Computed values

initially clean asymmetric-dimer Si(100)-p(2×2) with F added to a coverage of 16.9 × 10¹⁴ atoms/cm², recoil ejection of SiF3 from the surface, kick along the outward normal to the group SiF3 as a whole, which has 1 Si-Si bond to the surface and whose Si lies 0.67 Å below the highest atom, 1.18 nm² cell at 0 K, one trajectory after a recoil of 4.183 eV; r²SCAN molecular dynamics; maximum restoring force on SiF3: 2.34 eV/Å; upward displacement of the SiF3 at maximum restoring force: 0.84 angstrom; polar emission angle of SiF3 on clearing the surface: 8 °; in-plane COM kinetic energy of the outgoing SiF3 as it escapes the surface: 0.01 eV; E_kin (rot. + vib.) of the outgoing SiF3 as it escapes the surface: 0.02 eV; slab kinetic energy as SiF3 clears the surface: 0.61 eV